crystal  symmetry  system  functional  remark  result
amorphous mixed oxide of indium, gallium and zinc in the atomic proportions 1:1:2  -  O atom (of a hydroxyl; neighbours Zn at 1.97 Å (which has 4 O), In at 2.13 Å (6 O); H at 0.986 Å; 0.99 Å from the defect) at interstitial H (charge +1; as a hydroxyl; nearest metals Zn at 2.6 Å, In at 2.6 Å, In at 2.8 Å, Zn at 2.8 Å and Ga at 3.0 Å)  HSE06 ΔSCF on r2SCAN geometries  a learned potential made the glass; without the cell's charged background, about 0.2 eV higher per unit of positive charge  ΔBE(O 1s) relative to the O mean in the defect-free film 1.04 eV
amorphous HfO2/amorphous SiO2 stack sandwiched between TiN(001) electrodes with 1.7 additional oxygen atoms/nm²  -  O atom (bonded to 2 Si at 1.63 to 1.65 Å with an angle of 125°; 3.9 Å into the amorphous SiO2 from the electrode's outer plane) in a stack  LAK ΔSCF on r2SCAN geometries  atoms' shifts narrowly missed their lab check; one small model of the interface; the shift's zero is unsure by a few tenths of an eV; includes this model's interface dipole  oxygen 1s binding energy minus its average over the amorphous HfO2 region 3 to 5.5 Å away from the metal 0.88 eV
disilicon dinitride oxide (Si2N2O)  Cmc2_1  hydrogen–phosphorus defect pair (H_i–P_Si), charge -2, atom: O with 1 Si at 1.55 Å, 1.6 Å from the defect  r2SCAN ΔSCF  such values missed their lab check  O 1s BE shift vs. pristine crystal -4.52 eV; initial-state O 1s binding-energy shift with respect to the pristine crystal -4.03 eV; screening contribution to the O 1s binding-energy shift with respect to the pristine crystal -0.49 eV
amorphous In-Zn oxide (In:Zn = 1:5)  -  O atom (neighbours Zn at 1.88 Å (which has 4 O), Zn at 1.93 Å (4 O), In at 2.07 Å (5 O); 3.32 Å from the defect) at an O vacancy (charge 0; the missing O was bonded to 3 In; nearest metals In at 1.8 Å, In at 1.9 Å, In at 2.3 Å, Zn at 3.1 Å and Zn at 3.2 Å)  r2SCAN ΔSCF  not checked against measurements; a learned potential made the glass  ΔBE(O 1s) relative to the O mean in the defect-free film -0.56 eV
bare TiN(100)  -  O atom (in C8H10O2Ru; bonded to C, and to Ti of the surface; O-C 1.20 Å, O-surface Ti 2.22 Å) of the adsorbed product of the step Ru(dmbd)(CO)3 → Ru(dmbd)(CO)2* + CO* (dmbd = 2,3-dimethylbutadiene), coverage 0.86 per nm²  PBEsol ΔSCF on r2SCAN+rVV10 geometries  not checked against measurements; the product may have lower forms  O 1s core-level shift relative to O bonded to C in gas-phase Ru(dmbd)(CO)3, with the work function of the adsorbate-free surface added -3.92 eV
m-HfO2(001) on a-SiO2  -  O atom (bonded to 1 H at 0.96 Å and 3 Hf at 2.18 to 2.28 Å; bonded to the added H; 4.5 Å into the monoclinic HfO2 from the interface) at interstitial H (charge +1; 4.8 Å into the monoclinic HfO2 from the interface) in a stack  r2SCAN ΔSCF on HSE06 geometries  atoms' shifts narrowly missed their lab check; one small model of the interface  O 1s XPS chemical shift from the mean line inside the monoclinic HfO2 layer of the defect-free stack 2.31 eV
amorphous InGaZnO4 (cooled at 3 K/ps)  -  O atom (of a hydroxyl; neighbours Zn at 2.02 Å (which has 4 O), Ga at 2.16 Å (5 O), In at 2.32 Å (6 O); H at 0.991 Å; 0.99 Å from the defect) at interstitial H (charge +1; as a hydroxyl; nearest metals Zn at 2.4 Å, Zn at 2.5 Å, In at 2.6 Å, Ga at 2.9 Å and In at 3.0 Å)  HSE06 ΔSCF on r2SCAN geometries  a learned potential made the glass; includes a lasting rearrangement of the glass; without the cell's charged background, about 0.2 eV higher per unit of positive charge  ΔBE(O 1s) relative to the O mean in the defect-free film 1.10 eV
amorphous mixed oxide of indium, gallium and zinc in the atomic proportions 4:2:3  -  O atom (neighbours Ga at 1.92 Å (which has 3 O), Ga at 1.92 Å (4 O), Zn at 1.99 Å (4 O), In at 2.36 Å (6 O); 2.85 Å from the defect) at an O vacancy holding one H (charge -1; as H on metal; the missing O was bonded to 1 In, 1 Ga and 2 Zn; nearest metals Ga at 1.7 Å, Zn at 2.1 Å, In at 2.5 Å, Zn at 2.9 Å and Zn at 3.5 Å)  HSE06 ΔSCF on r2SCAN geometries  not checked against measurements; a learned potential made the glass; it may ionize in a larger cell; metals trap two of the electrons, and in HSE06 such forms are almost never as stable as charge +1; without the cell's charged background, about 0.2 eV higher per unit of positive charge  ΔBE(O 1s) relative to the O mean in the defect-free film 0.59 eV
4H-SiC with SiO2 films on its polar faces  -  O atom (bonded to 2 Si at 1.58 to 1.75 Å with an angle of 155°; 2.3 Å from the defect's centre; 1.6 Å into the amorphous SiO2 from the interface at the C face (000-1) of 4H-SiC) at interstitial H (charge -1; 1.7 Å into the amorphous SiO2 from the interface at the C face (000-1) of 4H-SiC) in a stack  r2SCAN ΔSCF on HSE06 geometries  atoms' shifts narrowly missed their lab check; one small model of the interface; atoms move off their sites  ΔEB(O 1s) relative to the same atom in the defect-free system -1.79 eV
amorphous mixed oxide of indium, gallium and zinc in the atomic proportions 3:1:2  -  O atom (of a hydroxyl; neighbours In at 2.27 Å (which has 6 O), In at 2.30 Å (5 O), In at 2.32 Å (6 O); H at 0.977 Å; 0.98 Å from the defect) at interstitial H (charge -1; as a hydroxyl; nearest metals In at 2.3 Å, In at 2.4 Å, In at 2.4 Å, In at 2.8 Å and In at 2.9 Å)  r2SCAN ΔSCF  a learned potential made the glass; it may ionize in a larger cell; metals trap two of the electrons, and in HSE06 such forms are almost never as stable as charge +1; without the cell's charged background, about 0.2 eV higher per unit of positive charge  ΔBE(O 1s) relative to the O mean in the defect-free film 1.38 eV
amorphous mixed oxide of indium, gallium and zinc in the atomic proportions 5:1:6  -  O atom (of a hydroxyl; neighbours Zn at 2.14 Å (which has 4 O), In at 2.20 Å (6 O), In at 2.40 Å (6 O); H at 1.002 Å; 1.0 Å from the defect) at interstitial H (charge -1; as a hydroxyl; nearest metals In at 2.2 Å, Zn at 2.4 Å, Zn at 2.5 Å, In at 2.5 Å and In at 2.9 Å)  HSE06 ΔSCF on r2SCAN geometries  a learned potential made the glass; metals trap two of the electrons, and in HSE06 such forms are almost never as stable as charge +1; includes a lasting rearrangement of the glass; without the cell's charged background, about 0.2 eV higher per unit of positive charge  ΔBE(O 1s) relative to the O mean in the defect-free film 1.21 eV
amorphous In-Zn oxide (In:Zn = 2:1)  -  O atom (neighbours Zn at 1.98 Å (which has 3 O), Zn at 2.09 Å (5 O), In at 2.20 Å (6 O), In at 2.23 Å (5 O); 2.45 Å from the defect) at an O vacancy (charge 0; the missing O was bonded to 3 In and 1 Zn; nearest metals In at 1.7 Å, Zn at 1.8 Å, In at 2.2 Å, In at 3.0 Å and In at 3.3 Å)  HSE06 ΔSCF on r2SCAN geometries  not checked against measurements; a learned potential made the glass; it may ionize in a larger cell  ΔBE(O 1s) relative to the O mean in the defect-free film -0.23 eV